lone Ru adatom on Mo(110) with Ru substituting for one in four surface-layer atoms by transition-state theory on r2SCAN+rVV10 (remark: not checked against measurements; the added element's arrangement is assumed) -> hopping rate per path in the easiest direction at 25 °C 0.0023 s⁻¹, hopping rate per path in the easiest direction at 100 °C 2.3 s⁻¹, hopping rate per path in the easiest direction at 250 °C 5900 s⁻¹, hopping rate per path in the easiest direction at 400 °C 460000 s⁻¹
individual Cu adatom on a one-atom-thick Zn overlayer lattice-matched to its Cu(111) substrate by transition-state theory on PBEsol with r2SCAN+rVV10's prefactor (remark: not checked against measurements; the added element's arrangement is assumed; only a scale, as the barrier is under 3 kT) -> hopping rate per path in the easiest direction at 25 °C 9.1e+11 s⁻¹, hopping rate per path in the easiest direction at 100 °C 1.1e+12 s⁻¹, hopping rate per path in the easiest direction at 250 °C 1.3e+12 s⁻¹, hopping rate per path in the easiest direction at 400 °C 1.4e+12 s⁻¹
a single C adatom on Ru(0001) by transition-state theory on PBEsol with r2SCAN+rVV10's prefactor (remark: the same calculation in r2SCAN+rVV10 missed its lab check on barriers) -> hopping rate per path in the easiest direction at 25 °C 0.30 s⁻¹, hopping rate per path in the easiest direction at 100 °C 160 s⁻¹, hopping rate per path in the easiest direction at 250 °C 210000 s⁻¹, hopping rate per path in the easiest direction at 400 °C 1.1e+07 s⁻¹
single Ti atom adsorbed on W(110) by transition-state theory on PBEsol with r2SCAN+rVV10's prefactor (remark: the same calculation in r2SCAN+rVV10 missed its lab check on barriers) -> hopping rate per path in the easiest direction at 25 °C 24000 s⁻¹, hopping rate per path in the easiest direction at 100 °C 1e+06 s⁻¹, hopping rate per path in the easiest direction at 250 °C 7.4e+07 s⁻¹, hopping rate per path in the easiest direction at 400 °C 7.9e+08 s⁻¹